DFT results

## monoclinic Ni3Cd2Sn2 in #12, (001) surface plane, film 9.8 angstroms in thickness
PBE results
density of states within about 0.2 eV of the Fermi level: 0.710 states/eV per atom

## galena (PbS) in Fm-3m, (001) surface, 15.0 Å film
PET-OMat-S (machine-learned potential) results
surface energy: 0.20 J/m²

## α-PbO2-type SnO2 in #60, (001) surface plane, film 10.5 angstroms in thickness
rSCAN results
remark: doubtful: it includes the strain energy of another functional's geometry
surface energy: 1.75 J/m²

## orthorhombic ordered Sn0.5Si0.5O2 in #65, (010) surface plane, film 9.8 angstroms in thickness
PBE results
ionization potential: 6.98 eV

## α-cristobalite-like CO2, (001) surface plane, film 8.5 angstroms in thickness
r2SCAN+D3(BJ) results
ionization potential: 9.42 eV

## monoclinic TiMo in #11, (001) surface plane, film 15.2 angstroms in thickness
PBE results
work function: 3.41 eV

## BiSbTe3, neutral Sb vacancy in a sheet, 20-atom cell, from the pure elements
PBE results
remark: doubtful: it includes the strain energy of another functional's geometry
defect formation energy: 1.66 eV

## orthorhombic WMoN in #74, (110) surface plane, film 4.5 angstroms in thickness
PBE results
work function: 4.16 eV